First-principles data

We ran AM05 on CoPd2Ni5 (R3m) and found that its DOS within ~0.4 eV of E_F is 1.433 states/eV per atom, its DOS spin polarization near E_F is -63.64 % and its largest local spin magnetic moment μ_spin is 1.767 μ_B.